Compound  Space group  System  Method  Remark  Result
PdPt3In4  Im-3m  +1.5% [110] uniaxial strain  CHGNet 0.3.0 (machine-learned potential)  -  strain energy Es -0.362 meV atom⁻¹; σ (uniaxial, tension positive) -0.390 GPa
WRu2Ni3Al4  P4mm  +3% uniaxial strain along [110]  DFT-r2SCAN  doubtful  strain energy Es 8.519 meV atom⁻¹
BaZrO3  I4/mcm  +6.75% shear strain between [100] and [001]  rigid-ion Morse (force field)  doubtful  strain energy Es 17.45 meV atom⁻¹; τ 5.616 GPa
K3SeO4F  I4/mcm  +0.75% shear strain between [100] and [001]  DFT-PBEsol  -  strain energy Es 0.083 meV atom⁻¹; τ 0.172 GPa
ordered In0.4Ga0.4Al0.2Sb  C2221  +0.5% isotropic strain within the (001) plane  DFT-PBEsol  -  strain energy Es 0.310 meV atom⁻¹; mean in-plane normal stress in the tension-positive convention 0.331 GPa
SrPbHf2O6  Imm2  +0.75% isotropic strain within the (100) plane  MACE-MPA-0 (machine-learned potential)  -  strain energy Es 1.541 meV atom⁻¹; mean in-plane normal stress in the tension-positive convention 2.307 GPa
CH3F2NOS  P-1  +1% isotropic strain within the (100) plane  rVV10  -  strain energy Es 0.133 meV atom⁻¹; mean in-plane normal stress in the tension-positive convention 0.189 GPa
PdSn4  Ccce  +1% [100] uniaxial strain  PET-MAD-S 1.6 (machine-learned potential)  -  strain energy Es 0.424 meV atom⁻¹; σ (uniaxial, tension positive) 0.565 GPa
U2Rh2Sn  P4/mbm  (001) biaxial strain, ε∥ = +4.5%, ε⊥ = 0  PET-OMat-S (machine-learned potential)  -  strain energy Es 63.24 meV atom⁻¹; mean in-plane normal stress in the tension-positive convention 9.772 GPa
ramsdellite-type titanium dioxide  -  +2% isotropic strain within the (100) plane  DFT-r2SCAN  -  strain energy Es 6.757 meV atom⁻¹; mean in-plane normal stress in the tension-positive convention 4.646 GPa
Cu3Sn  P63/mmc  (11-20) biaxial strain, ε∥ = +2.4%, ε⊥ = 0  PET-MAD-S 1.6 (machine-learned potential)  -  strain energy Es 11.66 meV atom⁻¹; mean in-plane normal stress in the tension-positive convention 5.206 GPa
silicon carbide  P3m1  +2% [1-100] uniaxial strain  Vashishta (force field)  -  strain energy Es 4.114 meV atom⁻¹; σ (uniaxial, tension positive) 6.390 GPa
MnCo5Ga2  I4/mmm  +2% biaxial strain in the (110) plane, other dimensions held  PET-OMat-S (machine-learned potential)  -  strain energy Es 9.921 meV atom⁻¹; mean in-plane normal stress in the tension-positive convention 6.533 GPa
Ti3MoRu3Co  P4mm  (100) biaxial strain, ε∥ = +3%, ε⊥ = 0  DFT-HSE06  doubtful  strain energy Es 40.51 meV atom⁻¹; mean in-plane normal stress in the tension-positive convention 14.32 GPa
HgB2GeO6  R-3  -0.75% isotropic strain within the (11-20) plane  DFT-PBEsol  -  strain energy Es 0.907 meV atom⁻¹; mean in-plane normal stress in the tension-positive convention -1.864 GPa
NaSrHgBi  F-43m  -4.5% biaxial strain in the (001) plane, other dimensions held  PET-MAD-S 1.6 (machine-learned potential)  -  strain energy Es 25.67 meV atom⁻¹; mean in-plane normal stress in the tension-positive convention -3.188 GPa